Simulation summary

Q: What does DFT-HSE06 give for monoclinic tin(II) hydrogen phosphate (No. 14)?
A: The calculated band gap is 4.5 eV.

Q: What does DFT-r2SCAN give for tetragonal LaMg₅Ag₄ (No. 123)?
A: The calculated band gap is 0.0 eV.

Q: What does DFT-HSE06 give for Cs6ZnBr8 (R-3)?
A: The calculated band gap is 4.8 eV.

Q: What does r2SCAN+rVV10 give for orthorhombic Cs₂NaSnSb₂ (No. 72)?
A: The calculated band gap is 0.0 eV.

Task: estimate the DFT-HSE06 result for cubic TiRuAl₂ (No. 216).
Answer: calculated band gap 0.9 eV

Task: estimate the DFT-HSE06 result for wurtzstannite copper zinc silicon selenide.
Answer: calculated band gap 1.7 eV
In the lab, Cu2ZnSiSe4 (Pmn21) shows a band gap of 2.2 eV (wurtz-stannite, 300 K, indirect).

Task: estimate the DFT-HSE06 result for Cm2TeS2 (P-3m1).
Answer: calculated band gap 2.4 eV

Task: estimate the DFT-HSE06 result for SrCaCuF6 (P-31c).
Answer: calculated band gap 4.5 eV

Q: What does DFT-HSE06 give for KCuP3O9 (P1)?
A: The calculated band gap is 4.3 eV.

Task: estimate the DFT-HSE06 result for rhombohedral Li₂TiOsO₆ (No. 146).
Answer: calculated band gap 0.5 eV

Q: What does DFT-HSE06 give for C10H17N3O4 (P21)?
A: The calculated band gap is 6.2 eV.

Q: What does DFT-r2SCAN give for LaIr2Sn2 (P4/nmm)?
A: The calculated band gap is 0.0 eV.

Q: What does DFT-HSE06 give for Cr3Ga (Fm-3m)?
A: The calculated band gap is 0.0 eV.

Task: estimate the DFT-r2SCAN result for ZrPt2Cu2 (C2/m).
Answer: calculated band gap 0.0 eV

Task: estimate the DFT-r2SCAN result for monoclinic La₄Co₂In₅ (No. 10).
Answer: calculated band gap 0.0 eV

Task: estimate the r2SCAN+U result for triclinic KPu₂Br₈ (No. 2).
Answer: calculated band gap 0.0 eV